surface reaction CH₃C(CH₂)CH₃_ads → CH₃C(CH₂)CH₂_ads + H_ads on RuAl(110), Al/Ru termination by RPBE//rev-vdW-DF2 (remark: not checked against measurements) -> reaction energy (each species adsorbed separately) -0.33 eV
non-crystalline Ga-Zn oxide of metal composition Ga:Zn = 1:1, H on metal at an O vacancy holding one H (charge +1) by HSE06 on r2SCAN geometries (remark: such values missed their lab check, which had only other elements; a learned potential made the glass; some sites include a lasting rearrangement of the glass) -> size of the quadrupole coupling C_Q of ²H (mean over 24 sites) 0.073 MHz, size of the quadrupole coupling C_Q of ²H (lowest of 24 sites) 0.049 MHz, size of the quadrupole coupling C_Q of ²H (highest of 24 sites) 0.109 MHz, scatter (1σ) of the size of the quadrupole coupling C_Q of ²H (over 24 sites) 0.014 MHz, size of the quadrupole coupling C_Q of ²H (mean over the 11 sites where it's bonded to 1 Ga and 1 Zn) 0.075 MHz, size of the quadrupole coupling C_Q of ²H (mean over the 6 sites where it's bonded to 2 Zn) 0.076 MHz
oxygen vacancy in amorphous mixed In–Ga oxide, metal ratio In:Ga = 1:1, mean over 10 sites with 1 In + 2 Ga around the O site by HSE (remark: a learned potential made the glass; not checked against measurements) -> lowest single-hop barrier (charge +2, the vacancy moves) 0.80 eV
CH₃O adsorbed on C₂H₅-precovered Ru(0001) with 5.9 C₂H₅ per nm², 1.02 nm² cell by rev-vdW-DF2 -> net Bader charge on the adsorbate -0.53 e, work function change on adsorption 0.08 eV, highest harmonic wavenumber of the adsorbate 3034 cm-1
amorphous indium gallium zinc oxide with an atomic ratio of In:Ga:Zn = 3:1:2, O atom (neighbours Zn at 1.95 Å (which has 4 O), In at 2.06 Å (6 O), In at 2.08 Å (5 O)), defect-free, quenched sample 7, 1 eV broadening, energy scale calibrated to ZnO's measured peak by r2SCAN with a full core hole (remark: such values missed their lab check; a learned potential made the glass) -> peak energy of the O K-edge absorption (5th of 5 peaks) 544.0 eV
F⁻-induced Ti–O bond scission in the TiO₂ model cluster TiF₃-OTi(OH)₃ in water, 3 further explicit waters, etchant at 1 mol/L, a path on which the metal first binds the new group by r2SCAN-D4/SMD//B3LYP-D4 (remark: this method missed its lab check; includes the metal's uptake of water; the metal may hold too few waters; forms with a further bridge, which can be much lower, were left out) -> Gibbs energy of the product complex relative to the separated reactants (25 °C) -51.3 kJ/mol
cubic Y2O3 [Ia-3], Hf on Y's site next to a vacancy of O, in its lowest form at each charge by DD-r2SCAN (remark: not checked against measurements) -> relaxation volume (charge +1, Fermi level at the valence band top) -6.5 Å³, relaxation volume (charge +1, Fermi level at the conduction band bottom) -1.8 Å³, slope of the formation energy with tensile biaxial strain in the (001) plane (charge +1, Fermi level at the valence band top, minimum over orientations) 57 meV/%, slope of the formation energy with tensile biaxial strain in the (001) plane (charge +1, Fermi level at the valence band top, maximum over orientations) 69 meV/%, slope of the formation energy with tensile strain under uniaxial stress along [110] (charge +1, Fermi level at the valence band top, minimum over orientations) 1 meV/%, slope of the formation energy with tensile strain under uniaxial stress along [110] (charge +1, Fermi level at the valence band top, maximum over orientations) 45 meV/%
uncovered (0001) face of cobalt, adsorbed product of the step AlCl3 → AlCl2* + Cl*, coverage 1.19 per nm² by r2SCAN on r2SCAN+rVV10 geometries (remark: the product may have lower forms) -> work function with the adsorbate 5.23 eV
the reaction SiFN(CH3)2* → N(CH3)2* + SiF* on Si-terminated Mo5Si3(110) by r2SCAN+rVV10//rev-vdW-DF2 (remark: not checked against measurements) -> reaction energy (each species adsorbed separately) -0.18 eV
single layer of NbOI₂-type NbOI₂, at +4% biaxial strain, relaxed from a polar start by r2SCAN+rVV10 (remark: this method missed its lab check) -> polar displacement of the metals along the metal-oxygen chain axis 0.242 Å
amorphous In₂O₃ (a-In₂O₃), O atom (bonded to 4 In; 3.38 Å from the defect) at interstitial H (charge +1; as a hydroxyl; nearest metals In at 2.7 Å, In at 2.7 Å, In at 2.7 Å, In at 3.2 Å and In at 3.8 Å) by r²SCAN (remark: such values missed their lab check; a learned potential made the glass; the structure isn't a minimum in HSE06) -> quadrupole coupling C_Q of ¹⁷O -1.74 MHz, field-gradient asymmetry η 0.56
gaseous B(NH2)3, name: triaminoborane by G0W0@ωB97X-D3(BJ)//ωB97X-D3(BJ) (remark: not checked against measurements) -> binding energy of occupied level 7 (counted from the highest, with levels of like energy grouped) 26.3 eV, binding energy of occupied level 8 (counted from the highest, with levels of like energy grouped) 27.5 eV
amorphous indium gallium zinc oxide with an atomic ratio of In:Ga:Zn = 3:1:1, In atom (bonded to 6 O at 2.08 to 2.59 Å), defect-free, quenched sample 8 by HSE06 on r2SCAN geometries (remark: such values missed their lab check, which had only other elements; a learned potential made the glass) -> quadrupole coupling C_Q of ¹¹⁵In 223 MHz
reaction SiH2I2* → SiH2I* + I* on Si-terminated C54-TiSi2(111) precovered with 3.9 (Cp) per nm², 1.82 nm² cell by harmonic transition-state theory on r2SCAN+rVV10//rev-vdW-DF2 (remark: the same calculation in rev-vdW-DF2 missed its lab check on clean surfaces' barriers; an adsorbed state may be short-lived; it may split as it lands; the layer has a lower arrangement that the search missed; the barrier may be far too high, as the top wasn't joined to the reactant; no saddle, as the path falls straight to the products) -> log10 of the forward rate constant in s⁻¹ (200 °C) 3.3, log10 of the forward rate constant in s⁻¹ (300 °C) 4.8, log10 of the forward rate constant in s⁻¹ (400 °C) 5.8
transition state no. 3 for the aqueous hydrolysis of the Si-Ge bond in the SiGe cluster model SiF₃-Ge(GeH₃)₃ by H2O, 3 further explicit waters, in pure water, associative path; at this point: H transfer by B3LYP-D4/C-PCM -> Si-Ge distance (bond to the leaving group) 4.568 Å, magnitude of the imaginary frequency 820 cm-1
one F atom on free-standing monolayer h-BN with a 21.8° tilt grain boundary of pentagons and heptagons containing N–N bonds, the relaxed defect's two sides differ, and one is called the upper, where it lands from below by HSE06-D3(BJ) on r2SCAN+rVV10 geometries -> net spin moment 1 μB
4H-SiC [P63mc], O on C's site next to Ti on Si's site, 4H polytype, charge -1, spin 1/2, on the hexagonal site of C and the quasi-cubic site of Si, about Cs symmetry, nucleus: O with 2 Si at 1.68 Å and 1 Ti at 2.04 Å, part of the defect, 2.04 Å from the atom with the most spin by r2SCAN on HSE06 geometries (remark: in a test radical the isotropic part was over 25% off the all-electron value) -> isotropic ¹⁷O hyperfine coupling a 10.9 MHz, axial ¹⁷O hyperfine coupling b (A∥ = a + 2b) 0.95 MHz
gas-phase ligand exchange BBr3 + Al(N(CH3)2)3 → BBr2N(CH3)2 + Al(N(CH3)2)2Br by PW6B95-D3(BJ)//ωB97X-D3(BJ) (remark: not checked against measurements) -> transition-state enthalpy at 298 K (relative to the separated reactants, singlet path, step 2 of 2) -183.2 kJ/mol
amorphous In-Ga-Zn oxide (In:Ga:Zn = 3:2:1), O atom (bonded to 2 In, 1 Ga and 1 Zn; to 2 In and 1 Ga without the defect; 3.47 Å from the defect) at an O vacancy holding two H (charge +2; as one H on metal and a hydroxyl; the missing O was bonded to 2 In, 1 Ga and 1 Zn; nearest metals Zn at 1.8 Å, Ga at 1.9 Å, In at 2.8 Å, In at 2.8 Å and In at 3.2 Å) by r²SCAN (remark: such values missed their lab check; a learned potential made the glass) -> quadrupole coupling C_Q of ¹⁷O 3.07 MHz, field-gradient asymmetry η 0.75
h-BN [P6₃/mmc], pair made of an oxygen atom occupying a nitrogen lattice site and an aluminum atom occupying a boron lattice site, at the measured lattice, charge 0, spin 1/2, about Cs symmetry, nucleus: N with 3 B at 1.45 to 1.51 Å and 1 Al at 2.26 Å, 1.51 Å from the atom with the most spin by HSE -> isotropic ¹⁴N hyperfine coupling a 30.8 MHz, axial ¹⁴N hyperfine coupling b (A∥ = a + 2b) 4.44 MHz, quadrupole coupling eQVzz/h of ¹⁴N 0.80 MHz, field-gradient asymmetry η 0.59, net spin on the atom (in its Voronoi cell) 0.089 electrons, net s spin on the atom (in its PAW sphere) 0.010 electrons
Ge(100)-(2×1) where each dimer bears one SH on one atom and one H on the other, the SH all on the same side of the row, recoil ejection of GeH from the surface, kick along the outward normal to the group GeH as a whole, which has 3 Ge-Ge bonds to the surface and whose Ge lies 2.34 Å below the highest atom, 1.28 nm² cell at 0 K, one trajectory after a recoil of 7.901 eV by r2SCAN molecular dynamics -> rise of the GeH (at 126.38 fs) 3.51 Å, rise of the GeH (at 156.99 fs) 4.01 Å, rise of the GeH (at 190.96 fs) 4.51 Å, rise of the GeH (at 228.43 fs) 5.01 Å
biaxially strained (+3.0%) clean Si(001)-(2×1), reaction Te (adatom) + Si (top layer) → Te (top layer) + Si (adatom) (incorporation of an adatom), 2.51 nm² cell by r2SCAN+rVV10 (remark: includes a rearrangement of the surface) -> mean length of the Te atom's bonds to the host (in the top layer) 2.68 Å
ZnO(0001) (wurtzite, hydroxylated, bridging OH 5.6/nm²), band of the O-H stretch of weakly hydrogen-bonded OH bonded to three Zn (one mode per cell) at the reacting site after the step O-H* + SiMe3(NMe2) → O-SiMe3* + HNMe2, 1.1 nm² cell by rev-vdW-DF2 (remark: such values missed their lab check in r2SCAN+rVV10; the slab has an unscreened polarization field; the product may have lower forms) -> harmonic wavenumber 3674 cm-1
a-Hf₀.₅Zr₀.₅O₂/a-SiO₂ interface with a nearby oxygen vacancy, 5.4 Å into the amorphous SiO2 from interface 1, total charge 0, reaction: Si-Si + H2 → Si-H + H-Si by RPBE (remark: one path at one site in one model; the products have a lower arrangement; not checked against measurements) -> reverse barrier 1.94 eV, reaction energy (final less initial state) 1.59 eV
non-crystalline In-Zn oxide of metal composition In:Zn = 2:1, In atom (with a share of the trapped electrons; neighbours O at 2.18, 2.19, 2.24 and 2.33 Å; nearest metal In at 3.14 Å; 2.86 Å from the defect) at interstitial H (charge -1; as a hydroxyl; nearest metals Zn at 2.3 Å, In at 2.5 Å, In at 2.7 Å, In at 2.8 Å and In at 2.9 Å) by r²SCAN (remark: not checked against measurements; a learned potential made the glass; it may ionize in a larger cell; metals trap two of the electrons, and in HSE06 such forms are almost never as stable as charge +1; without the cell's charged background, about 0.2 eV higher per unit of positive charge; with the core hole its sign may differ) -> initial-state In 1s binding-energy shift (relative to its element's mean in the defect-free film) 0.57 eV, initial-state In 1s binding-energy shift (relative to the same atom without the defect) 0.15 eV
diamond cubic Si [Fd3̄m], pair made of an interstitial lithium atom and gold on a lattice site, charge -1, spin 1/2, about C1 symmetry, nucleus: Si with 4 Si at 2.33 to 2.36 Å, 5.92 Å from the atom with the most spin by HSE (remark: the isotropic part lacks core polarization) -> isotropic ²⁹Si hyperfine coupling a -21.2 MHz, axial ²⁹Si hyperfine coupling b (A∥ = a + 2b) -3.51 MHz
amorphous indium gallium zinc oxide with an atomic ratio of In:Ga:Zn = 2:1:2, O atom (bonded to 1 In, 2 Ga and 1 Zn; 2.68 Å from the defect) at interstitial H (charge -1; as H on metal; nearest metals Zn at 1.7 Å, Zn at 1.8 Å, In at 3.0 Å, Ga at 3.0 Å and In at 3.2 Å) by r²SCAN (remark: such values missed their lab check; a learned potential made the glass; usually not the lowest form at this charge) -> quadrupole coupling C_Q of ¹⁷O -2.15 MHz, field-gradient asymmetry η 0.82
gaseous CH3CH2NH2, 10 Pa in 100 Pa of N2 by unimolecular rate theory on CCSD(T)//PBE0-D3(BJ) (remark: the same calculation in ωB97M-V missed its lab check on main-group rates) -> log10 of the total one-step unimolecular decomposition rate in s⁻¹ (100 °C) -26.8, log10 of the total one-step unimolecular decomposition rate in s⁻¹ (200 °C) -18.2, log10 of the total one-step unimolecular decomposition rate in s⁻¹ (300 °C) -12.3, log10 of the total one-step unimolecular decomposition rate in s⁻¹ (400 °C) -8.0, temperature at which the total one-step unimolecular decomposition rate reaches 0.01 s⁻¹ 625 °C
cubic ZnS, germanium atom occupying a zinc lattice site, net spin 1 μB at charge +1 and 0 μB at charge 0 by r²SCAN (remark: from an extrapolated curve; such barriers missed their lab check, and real ones can be far lower) -> classical capture barrier from the configuration-coordinate curves (electron capture at charge +1) 0.36 eV
(101) surface of α-cristobalite SiO₂ with a single-silanol density of 4.9 nm⁻², adsorbed product of the step O-Hf(NEt2)3* + H → O-Hf(NEt2)2* + HNEt2 (earlier: Hf(NEt2)4 binds at O-H and loses NEt2 as HNEt2), coverage 0.61 per nm² by r2SCAN on r2SCAN+rVV10 geometries (remark: the product may have lower forms) -> shift of the vacuum level by the adsorbate (relative to the adsorbate-free surface) -0.34 eV
rutile TiO₂ [P4₂/mnm], iron atom occupying a titanium lattice site, net spin 4 μB at charge +2 and 3 μB at charge +1 by HISS (remark: one charge is never the lowest (negative U); the spin is unsure; depends on the cell's size) -> mass-weighted displacement ΔQ between the charge states (+2/+1) 2.67 amu^½ Å, largest displacement of an atom between the charge states (+2/+1) 0.24 Å
the reaction Ni(PF3)* → Ni* + PF3* on Ni-terminated δ-Ni2Si(100) (axes b < a < c) precovered with 1.9 PF3 per nm², 1.05 nm² cell by r2SCAN+rVV10//rev-vdW-DF2 (remark: the same calculation in rev-vdW-DF2 missed its lab check on clean surfaces' barriers) -> activation barrier from the adsorbed reactant 0.83 eV, reverse activation barrier from the separately adsorbed products 0.84 eV